Calculated properties

Task: estimate the optB88-vdW//r²SCAN+rVV10 result for the reaction Ru(dmbd)(CO)2* + H2 → Ru(dmbd)(CO)2(H2) (which leaves the surface) on amorphous Si3N4 with 4.3 NH2 and 4.3 NH per nm², carrying the product of Ru(dmbd)(CO)3 → Ru(dmbd)(CO)2* + CO (A = 1.16 nm² per cell) (remark: not checked against measurements; its edge-sharing tetrahedra may be unusually reactive; one patch of a glass that a learned potential made; the slab has a lower form).
Answer: activation barrier relative to the adsorbed state 1.07 eV, ETS relative to the separated reactants 0.97 eV, energy of the adsorbed products relative to the separated reactants 0.47 eV, overall energy change of reaction from isolated reactants to isolated products 1.25 eV and by-product desorption energy 0.78 eV

Task: estimate the r²SCAN+rVV10//rev-vdW-DF2 result for the reaction Ru(tmm)(CO)3* → Ru(tmm)(CO)2* + CO* on Ru(0001) precovered with 10.1 O per nm² (1.59 nm² cell, tmm: trimethylenemethane) (remark: the same calculation in rev-vdW-DF2 missed its lab check on clean surfaces' barriers).
Answer: ETS − EIS, with the adsorbed reactant as initial state 0.21 eV and apparent activation energy relative to the gas-phase reactant -1.83 eV

Q: What does r²SCAN+rVV10 give for one Bi adatom on free-standing monolayer 1T-PtSe2 with one Pt vacancy (landing site when arriving from above) (remark: this method missed its lab check)?
A: The height above the mid-plane of the sheet is 2.64 angstrom.

Task: estimate the DFT-r2SCAN result for the point defect C_O in alpha-Al2O3 (q = +2) (remark: such values missed their lab check, which had only other elements).
Answer: initial-state Al 2p core-level binding energy shift relative to the pristine crystal for an atom 1.9 Å from the defect center 0.25 eV, mean initial-state Al 2p binding energy shift of 2 atoms at 2.0 Å from the defect centre, relative to the pristine crystal 0.91 eV, initial-state Al 2p core-level binding energy shift relative to the pristine crystal for an atom 2.6 Å from the defect center 0.89 eV and initial-state Al 2p core-level binding energy shift relative to the pristine crystal for an atom 3.0 Å from the defect center 1.07 eV

Task: estimate the DFT-r2SCAN result for Sc-doped wurtzite GaN with Sc on 50% of cation sites, filling adjacent (0001) planes one after another (supercell of Ga24Sc24N48, σij = 0 for all components).
Answer: a-axis lattice constant 3.342 angstrom and cell length c 5.323 angstrom

Q: What does detailed balance with unit sticking on r²SCAN+rVV10//rev-vdW-DF2 give for MoF5* on tetragonal MoSi2(110) (Mo/Si termination) (remark: the same calculation in rev-vdW-DF2 missed its lab check on binding energies)?
A: The log10 of the desorption rate constant in s⁻¹ at 200 °C is -19.8, the log10 of the desorption rate constant in s⁻¹ at 300 °C is -13.1 and the log10 of the desorption rate constant in s⁻¹ at 400 °C is -8.4.

Task: estimate the ωB97M-V//ωB97X-D3(BJ) result for gaseous TeF⁺ (cation of: tellurium monofluoride).
Answer: GS spin multiplicity 3

Q: What does DFT-PBEsol give for Pt_2 on clean GaAs(110) (most stable structure found, including reactions with the surface) (remark: the same calculation in r2SCAN+rVV10 missed its lab check; an atom lies within the surface; it reacts with the surface, and a lower structure may well be missing; the program warned about an electronic state)?
A: The Eb/n relative to isolated gas-phase atoms (positive = bound) is 5.67 eV.

Q: What does DFT-r2SCAN give for an In atom (bonded to 5 O; 3.88 Å from the defect) at interstitial H (charge -1; as H on metal; nearest metals Zn at 1.7 Å, Zn at 1.8 Å, In at 2.2 Å, Zn at 3.3 Å and Zn at 3.3 Å) in indium zinc oxide (amorphous, 1 In per 1 Zn) (remark: such values missed their lab check, which had only other elements; a learned potential made the glass; usually not the lowest form at this charge; includes a lasting rearrangement of the glass; the sign means little, as η is near 1)?
A: The ¹¹⁵In quadrupolar coupling constant C_Q is -103 MHz and the quadrupolar asymmetry is 0.90.

Q: What does ωB97M-V/C-PCM//B3LYP-D4 give for aqueous-phase scission of the indium–oxygen bond in In(OH)F(H2O)-OIn(OH)2(H2O) (a molecular model for In2O3) by H3PO4 (3 extra explicit H2O, [etchant] = 1 M, incoming ligand coordinates to the metal first) (remark: this method missed its lab check; the change with temperature is unreliable; the metal has fewer neighbors than in many solids, so may react far more easily than its film; the metal may hold too few waters; ωB97M-V's barriers on metals are below measured ones; forms with a further bridge, which can be much lower, were left out)?
A: The common logarithm of the transition-state theory (TST) rate per bond per second in 1 molar etchant at 80 °C is 4.3 and the common logarithm of the transition-state theory (TST) rate per bond per second in 1 molar etchant at 160 °C is 5.9.

Task: estimate the DFT-r2SCAN result for a Ga atom (bonded to 5 O; 3.94 Å from the defect) at interstitial H (charge -1; as a hydroxyl; nearest metals Ga at 2.5 Å, Ga at 2.6 Å, Ga at 2.6 Å, Ga at 2.7 Å and Ga at 3.0 Å) in amorphous Ga2O3 (remark: such values missed their lab check; a learned potential made the glass; metals trap two of the electrons, and in HSE06 such forms are almost never as stable as charge +1).
Answer: ⁷¹Ga quadrupole coupling constant (C_Q) 15.2 MHz and quadrupolar asymmetry 0.20

Q: What does optB88-vdW//r²SCAN+rVV10 give for the reaction [C4H9S]* + HfCp(NMe2)3 → NMe2* + [C4H9S]Hf(C5H5)(NMe2)2 (HfCp(NMe2)3 = (cyclopentadienyl)tris(dimethylamido)hafnium) at a full inhibitor layer of butanethiol (bound by BuSH → C4H9S* + ½ H2; 6.1 per nm²), less one molecule per cell, on bare copper(111) (A = 1.48 nm² per cell) (remark: not checked against measurements; a surface atom is drawn up, over an unknown barrier; an inhibitor lifts off the surface, over an unknown barrier; from a constrained structure, not a true saddle)?
A: The ETS relative to the separated reactants is 1.97 eV and the activation barrier relative to the adsorbed state is 2.98 eV.

Q: What does DFT-r2SCAN give for a self-supporting film (orientation (111), thickness 0.84 nm) of PtAl intermetallic [P213, no. 198] (thickness: 12 atomic layers, surfaces: nonequivalent, top termination: Pt, cut 0.87 Å above the next Al layer) (remark: not checked against measurements)?
A: The excess energy with respect to bulk at 0 K is 0.432 eV atom⁻¹ and the excess energy per unit nominal surface area at 0 K is 2.02 J/m².

Q: What does B2GP-PLYP-D3(BJ)//ωB97X-D3(BJ) give for electron-impact ion-pair formation from gas-phase SnS2 giving SnS⁺ and S⁻ (remark: not checked against measurements)?
A: The thermodynamic threshold (T = 0 K) is 9.46 eV.

Q: What does DFT-r2SCAN give for an O atom (bonded to 2 Ga and 2 Zn; 3.61 Å from the defect) at an O vacancy holding one H (charge -1; as H on metal; the missing O was bonded to 3 Ga; nearest metals Ga at 1.9 Å, Ga at 1.9 Å, Ga at 2.3 Å, Zn at 3.2 Å and Ga at 3.3 Å) in amorphous Ga-Zn oxide (Ga:Zn = 2:1) (remark: not checked against measurements; a learned potential made the glass; metals trap two of the electrons, and in HSE06 such forms are almost never as stable as charge +1; without the cell's charged background, about 0.2 eV higher per unit of positive charge; with the core hole its sign may differ)?
A: The initial-state chemical shift of the O 1s binding energy from its mean in the defect-free film is 0.17 eV and the change in the atom's initial-state O 1s binding energy on introducing the defect is 0.31 eV.

Task: estimate the DFT-r2SCAN result for bismuth iodide (Bi4I) [C2/m, no. 12] (r²SCAN geometry, b < c < a setting) (remark: without dispersion, so weakly bound layers or chains may lie too far apart).
Answer: ρ×λ figure of merit (constant mean free path, from the isotropic average of the conductivity tensor) 62.8 ×10⁻¹⁶ Ω m²